First-principles data

Calculations on BaRhPF (P4/nmm) with DFT (r2SCAN) yield a Drude plasma frequency of 3.30 eV, a square root of the mean-square Fermi velocity of 5.20 ×10⁵ m/s, a ρλ of 24.1 ×10⁻¹⁶ Ω m², a minimum plasma frequency of 0.11 eV, an ω_p,max of 4.04 eV and a resistivity scaling figure of merit ρλ for the best axis of 16.1 ×10⁻¹⁶ Ω m².
With r²SCAN+rVV10, we obtain for Ba2MnPt3Sb4 (P-4m2) a magnetic moment of 0.41 μ_B/atom.